crystal	system	functional	remark	result
the reaction AlI3* → AlI2* + I* on Al/Rh-terminated RhAl(110) precovered with 5.9 Cl per nm²	1.01 nm² cell	rev-vdW-DF2	this method missed its lab check on clean surfaces' barriers; an adsorbate has partly split; a ligand has nearly left the adsorbed molecule; the saddle has no imaginary mode on a rigid slab	activation barrier relative to the adsorbed reactant 0.36 eV
amorphous indium gallium zinc oxide with an atomic ratio of In:Ga:Zn = 3:1:1	In atom (bonded to 6 O; 3.67 Å from the defect) (the higher in shift of 2 such) at an O vacancy with one H 2.7 Å away (charge -1; as H on metal; the missing O was bonded to 2 In and 1 Ga; the metals nearest to the vacant site are In at 1.5 Å, Ga at 1.7 Å, In at 2.9 Å, Zn at 3.2 Å and In at 3.3 Å)	r2SCAN	not checked against measurements; a learned potential made the glass; metals trap two of the electrons, and in HSE06 such forms are almost never as stable as charge +1; includes a lasting rearrangement of the glass; without the cell's charged background, about 0.2 eV higher per unit of positive charge; with the core hole its sign may differ	initial-state indium 1s core-electron binding energy minus its mean value in the film without defects -0.53 eV; initial-state In 1s core-level binding energy shift relative to the same atom in the defect-free structure -0.30 eV